Simulation summary

Crystal, Symmetry, Method, Result
CsVS3, P-1, r2SCAN+rVV10 shifted to the HSE06 gap, calculated blueshift of the absorption onset from the bandgap 0.04 eV; photon energy at which the direct absorption coefficient reaches 10 μm⁻¹ 1.71 eV; optical absorption coefficient for vertical transitions at a wavelength of 589 nm 12 per μm; ideal solar cell efficiency for a 0.5 μm thick absorber with direct absorption only 29.7 %
Ca2VWO6, I4/m, r2SCAN+U shifted to the HSE06 gap, calculated blueshift of the absorption onset from the bandgap 0.18 eV; photon energy at which the direct absorption coefficient reaches 10 μm⁻¹ 1.33 eV; optical absorption coefficient for vertical transitions at a wavelength of 589 nm 21 per μm; ideal solar cell efficiency for a 0.5 μm thick absorber with direct absorption only 25.1 %
CsBrF, I4/mmm, r2SCAN+rVV10 shifted to the HSE06 gap, calculated blueshift of the absorption onset from the bandgap 0.47 eV
KFeVS3, P21/m, r2SCAN shifted to the HSE06 gap, calculated blueshift of the absorption onset from the bandgap 0.21 eV; photon energy at which the direct absorption coefficient reaches 10 μm⁻¹ 2.15 eV; optical absorption coefficient for vertical transitions at a wavelength of 589 nm 7.8 per μm; ideal solar cell efficiency for a 0.5 μm thick absorber with direct absorption only 24.0 %
Ra2Te3, P-1, r2SCAN+rVV10 shifted to the HSE06 gap, calculated blueshift of the absorption onset from the bandgap 0.35 eV; optical absorption coefficient for vertical transitions at a wavelength of 589 nm 3.4 per μm
Tl2VIBr5, Imm2, r2SCAN+U+rVV10 shifted to the HSE06 gap, calculated blueshift of the absorption onset from the bandgap 0.43 eV; photon energy at which the direct absorption coefficient reaches 10 μm⁻¹ 1.77 eV; optical absorption coefficient for vertical transitions at a wavelength of 589 nm 14 per μm; ideal solar cell efficiency for a 0.5 μm thick absorber with direct absorption only 20.7 %
Rb3Np2PuS6, C2/m, r2SCAN+rVV10 shifted to the HSE06 gap, calculated blueshift of the absorption onset from the bandgap 0.23 eV; photon energy at which the direct absorption coefficient reaches 10 μm⁻¹ 1.70 eV; optical absorption coefficient for vertical transitions at a wavelength of 589 nm 12 per μm; ideal solar cell efficiency for a 0.5 μm thick absorber with direct absorption only 24.7 %
K4LaNp3S8, R-3m, r2SCAN+rVV10 shifted to the HSE06 gap, calculated blueshift of the absorption onset from the bandgap 0.07 eV; photon energy at which the direct absorption coefficient reaches 10 μm⁻¹ 2.27 eV; optical absorption coefficient for vertical transitions at a wavelength of 589 nm 6.6 per μm; ideal solar cell efficiency for a 0.5 μm thick absorber with direct absorption only 25.9 %
CsVSe2S, P-1, r2SCAN+rVV10 shifted to the HSE06 gap, calculated blueshift of the absorption onset from the bandgap 0.16 eV; photon energy at which the direct absorption coefficient reaches 10 μm⁻¹ 1.62 eV; optical absorption coefficient for vertical transitions at a wavelength of 589 nm 6.6 per μm; ideal solar cell efficiency for a 0.5 μm thick absorber with direct absorption only 26.4 %
AgMgPdF6, C2/c, r2SCAN shifted to the HSE06 gap, calculated blueshift of the absorption onset from the bandgap 0.11 eV; optical absorption coefficient for vertical transitions at a wavelength of 589 nm 18 per μm
IrMoSe4, P1, r2SCAN+rVV10 shifted to the HSE06 gap, calculated blueshift of the absorption onset from the bandgap 0.07 eV; photon energy at which the direct absorption coefficient reaches 10 μm⁻¹ 1.72 eV; optical absorption coefficient for vertical transitions at a wavelength of 589 nm 19 per μm; ideal solar cell efficiency for a 0.5 μm thick absorber with direct absorption only 31.2 %
C17H15ClO, P-1, r2SCAN+rVV10 shifted to the HSE06 gap, calculated blueshift of the absorption onset from the bandgap 0.24 eV
Ba5NbN4F2, Amm2, r2SCAN shifted to the HSE06 gap, calculated blueshift of the absorption onset from the bandgap 0.37 eV; photon energy at which the direct absorption coefficient reaches 10 μm⁻¹ 1.25 eV; optical absorption coefficient for vertical transitions at a wavelength of 589 nm 5.5 per μm; ideal solar cell efficiency for a 0.5 μm thick absorber with direct absorption only 19.0 %
Na2NiRhF8, Cmmm, r2SCAN+U shifted to the HSE06 gap, calculated blueshift of the absorption onset from the bandgap 0.03 eV
Rb8I3Br4, C2/m, r2SCAN+rVV10 shifted to the HSE06 gap, calculated blueshift of the absorption onset from the bandgap 0.26 eV; photon energy at which the direct absorption coefficient reaches 10 μm⁻¹ 0.85 eV; optical absorption coefficient for vertical transitions at a wavelength of 589 nm 6.1 per μm; ideal solar cell efficiency for a 0.5 μm thick absorber with direct absorption only 8.1 %
BaYMnSe4, P-1, r2SCAN+rVV10 shifted to the HSE06 gap, calculated blueshift of the absorption onset from the bandgap 0.04 eV; optical absorption coefficient for vertical transitions at a wavelength of 589 nm 16 per μm
CuPdCl4, P-1, r2SCAN+rVV10 shifted to the HSE06 gap, calculated blueshift of the absorption onset from the bandgap 0.13 eV
Tl2VCl6, I4/mmm, r2SCAN+U+rVV10 shifted to the HSE06 gap, calculated blueshift of the absorption onset from the bandgap 0.09 eV; photon energy at which the direct absorption coefficient reaches 10 μm⁻¹ 2.58 eV; optical absorption coefficient for vertical transitions at a wavelength of 589 nm 4.9 per μm; ideal solar cell efficiency for a 0.5 μm thick absorber with direct absorption only 23.1 %
Na(BF4)2, C2/m, r2SCAN+rVV10 shifted to the HSE06 gap, calculated blueshift of the absorption onset from the bandgap 0.12 eV
Li3La2NpSe6, C2/m, r2SCAN+rVV10 shifted to the HSE06 gap, calculated blueshift of the absorption onset from the bandgap 0.20 eV; optical absorption coefficient for vertical transitions at a wavelength of 589 nm 0.89 per μm
InVSe3, P21/m, r2SCAN shifted to the HSE06 gap, calculated blueshift of the absorption onset from the bandgap 0.11 eV; photon energy at which the direct absorption coefficient reaches 10 μm⁻¹ 1.76 eV; optical absorption coefficient for vertical transitions at a wavelength of 589 nm 19 per μm; ideal solar cell efficiency for a 0.5 μm thick absorber with direct absorption only 25.1 %
NaCu2(SeO4)2(OH)2, C2/m, r2SCAN shifted to the HSE06 gap, calculated blueshift of the absorption onset from the bandgap 0.21 eV; ideal solar cell efficiency for a 0.5 μm thick absorber with direct absorption only 11.5 %
K5UO6, C2/m, r2SCAN shifted to the HSE06 gap, calculated blueshift of the absorption onset from the bandgap 0.14 eV
K3In3OsO8, R-3m, r2SCAN shifted to the HSE06 gap, calculated blueshift of the absorption onset from the bandgap 0.13 eV; photon energy at which the direct absorption coefficient reaches 10 μm⁻¹ 4.10 eV
Li2IrO3, P-1, r2SCAN shifted to the HSE06 gap, calculated blueshift of the absorption onset from the bandgap 0.03 eV; photon energy at which the direct absorption coefficient reaches 10 μm⁻¹ 2.08 eV; optical absorption coefficient for vertical transitions at a wavelength of 589 nm 13 per μm; ideal solar cell efficiency for a 0.5 μm thick absorber with direct absorption only 28.8 %
Ag2CuPuCl8, P-1, r2SCAN+rVV10 shifted to the HSE06 gap, calculated blueshift of the absorption onset from the bandgap 0.08 eV; optical absorption coefficient for vertical transitions at a wavelength of 589 nm 26 per μm
K2Pb2TeS2, C2/m, r2SCAN shifted to the HSE06 gap+SOC, calculated blueshift of the absorption onset from the bandgap 0.14 eV; optical absorption coefficient for vertical transitions at a wavelength of 589 nm 31 per μm
CoV3O8, P1, r2SCAN+U shifted to the HSE06 gap, calculated blueshift of the absorption onset from the bandgap 0.23 eV; optical absorption coefficient for vertical transitions at a wavelength of 589 nm 0.022 per μm; ideal solar cell efficiency for a 0.5 μm thick absorber with direct absorption only 14.8 %
Hg2TcBr8, C2/m, r2SCAN+rVV10 shifted to the HSE06 gap, calculated blueshift of the absorption onset from the bandgap 0.06 eV
Mn(SO4)2, P-1, r2SCAN+U+rVV10 shifted to the HSE06 gap, calculated blueshift of the absorption onset from the bandgap 0.13 eV; photon energy at which the direct absorption coefficient reaches 10 μm⁻¹ 2.78 eV; optical absorption coefficient for vertical transitions at a wavelength of 589 nm 0.00 per μm; ideal solar cell efficiency for a 0.5 μm thick absorber with direct absorption only 7.9 %
Rb2BiF6, P21/c, r2SCAN shifted to the HSE06 gap, calculated blueshift of the absorption onset from the bandgap 0.08 eV; photon energy at which the direct absorption coefficient reaches 10 μm⁻¹ 1.63 eV; ideal solar cell efficiency for a 0.5 μm thick absorber with direct absorption only 4.2 %